Computed values

* N on O's site in amorphous In-Ga-Zn oxide (In:Ga:Zn = 1:1:4), at an O site originally bonded to Zn at 1.90 Å, Zn at 1.91 Å, In at 2.07 Å, Fermi level at the conduction band minimum, against ½N2 and ½O2: DD-PBE0 (remark: a learned potential made the glass; not checked against measurements, and a related check on crystals missed; one site in one model; may include the glass's own relaxation) formation energy (charge -1) 3.34 eV